{"formula": "reaction Mo((CH3)3CN)2(N(CH3)2)* → Mo((CH3)3CN)2* + N(CH3)2* on Si-terminated tetragonal MoSi2(112)", "xc": "optB88-vdW//rev-vdW-DF2", "remark": "the same calculation in rev-vdW-DF2 missed its lab check; the barrier may be too low, as DFT didn't follow the whole path", "activation energy from the adsorbed reactant [eV]": 0.37}
{"formula": "the gas-phase ion-pair formation e⁻ + Sb(NMe2)3 → Sb(NMe2)2⁺ + NMe2⁻ + e⁻", "xc": "r2SCAN-D4//ωB97X-D3(BJ)", "remark": "not checked against measurements", "thermodynamic energy threshold E_thr at 0 K [eV]": 7.62}